DFT results

C on O's site near the interface of amorphous Al2O3 on bixbyite In2O3(001), 6.2 Å into the bixbyite In2O3 from interface 1 by hybrid DFT (HSE06) (remark: one site in one model; a metastable level; the defect moves or rebonds away from this site; a nearby site is lower; a lower state of another sort isn't counted; includes a wider rearrangement of the stack; an unsure charge correction; this method missed its lab check) => transition level above valence band of bixbyite In2O3 (+5/+4) 1.76 eV